Computed values

TiMoNi2Zn2 [#164] / DFT (r2SCAN) / computed energy gap 0.00 eV
CdPt2Si2 [#12], in the MgPt2Si2 lattice / hybrid DFT (HSE06) (remark: without LO-TO splitting) / highest optical phonon frequency at Γ 439 cm^-1
MgNi2Al [#225] / DFT (r2SCAN) (remark: doubtful: two programs disagree under PBEsol) / e-ph coupling constant 0.215
BaInGe [#12] / mBEEF / D(E) averaged from about 0.2 eV below to about 0.2 eV above E_F 0.134 states/eV per atom
cubic perovskite BaMoO3 [Pm-3m], +3.6% biaxial strain in the (001) plane / DFT-PBEsol (remark: without LO-TO splitting) / highest optical phonon frequency at Γ 607 cm^-1
PdCu4 [I4/m] / WC / D(E) averaged from about 0.2 eV below to about 0.2 eV above E_F 0.328 states/eV per atom
V4TiO8 [#12], in the Al4TiO8 lattice / hybrid DFT (HSE06) / net spin moment 0.62 μB/atom
ordered CdS0.25Se0.75 [#31], pressure: 1.5 GPa / DFT-PBEsol (remark: without LO-TO splitting) / highest optical phonon frequency at Γ 279 cm^-1
Cs2Ni3Se4 [#69] / DFT-PBEsol / bulk modulus K 21 GPa
Ba4Ge3O10 [#139] / PET-MAD-S 1.6+D3(BJ) (machine-learned potential) / lowest zone-center optical phonon frequency (negative if imaginary) 68.41 cm^-1
ordered Li3As0.5P0.5 [#187] / DFT-PBEsol (remark: without LO-TO splitting) / highest optical phonon frequency at Γ 482 cm^-1
SrAgO2 [#123] / MACE-MPA-0 (machine-learned potential) / G_H 40.77 GPa / polycrystalline Young's modulus (Hill) 104.9 GPa / C11 214.2 GPa / C12 78.99 GPa / C13 20.59 GPa / C33 120.7 GPa